Q: What does HSE06-D3(BJ)//r2SCAN+rVV10 with a ωB97M-V cluster correction give for the reaction La-O-H* + InMe3 → La-O-InMe2* + CH4 (next cycle's ligand exchange; following O-H* + LaCp3 → O-La(C5H5)2* + CpH and then O-La(C5H5)2* + H2O → O-La(C5H5)(OH)* + CpH and then O-La(C5H5)(OH)* + H2O → O-La(OH)2* + CpH; the grafted La is bonded to two O and two OH of the surface) on SiO2(101) (α-cristobalite, 4.9 single silanols/nm²) (calculated in a cell of 1.63 square nanometers) (remark: r2SCAN+rVV10 missed its lab check on barriers; a higher saddle may lie on the way; the reference surface relaxed to a lower form; the starting fragment isn't quite the equation's)?
A: The activation barrier (from the adsorbed state) is 1.10 eV, the transition-state energy (relative to the separated reactants) is -0.18 eV and the reverse barrier (from the adsorbed products) is 1.76 eV.